Simulation summary

[the learned potential PET-MAD, at its own relaxed structure and not DFT's] KLa2AlO5 (I4/mcm): volume after relaxation with a machine-learning potential only = 14.66 Å³/atom, E_form (relaxed and evaluated with an ML potential) = -3.254 eV per atom, energy above hull (E_hull) from relaxation with only a machine learning interatomic potential = 50 meV atom⁻¹
[the learned potential PET-MAD, at its own relaxed structure and not DFT's] trigonal GaBeRh₂Si (P3m1, trigonal): volume after relaxation with a machine-learning potential only = 13.88 Å³/atom, E_form (relaxed and evaluated with an ML potential) = -0.505 eV per atom, energy above hull (E_hull) from relaxation with only a machine learning interatomic potential = 199 meV atom⁻¹